Simulation summary

At the PET-OMat-S (machine-learned potential) level, Be2CdZn2Se5 (#119) shows an energy of formation of -0.68 eV per atom.
At the PBEsol level, GdAu2Si2 (P4/nmm) shows a net moment of 1.39 μB per atom.
At the SevenNet-l3i5 (machine-learned potential) level, La2Y3LuO9 (P3m1) (+0.8% biaxial strain in the (10-10) plane) shows an energy relative to the unstrained cell of 0.352 meV/atom and a mean in-plane stress, positive in tension of 0.502 GPa.
At the HSEsol level, cubic perovskite BaRuO3 (#221) (pressure: 12 GPa) shows a calculated band gap of 0.00 eV.